Calculated properties

| formula | symmetry | case | functional | Sn isomer shift δ (vs. CaSnO3 or SnO2) [mm/s] | QS(Sn) [mm/s] | principal component of the electric field gradient at the tin site [×10²¹ V/m²] | η of the EFG at Sn |
|---|---|---|---|---|---|---|---|
| SnNbMoO6 | P42nm | 119Sn Mössbauer spectrum | r²SCAN | 0.18 | 0.36 | -4.10 | 0.58 |
| Sc2Zn5Sn | Cmcm, #63 | Mössbauer signal from 119Sn nuclei | r²SCAN | 1.70 | 0.16 | -1.87 | 0.18 |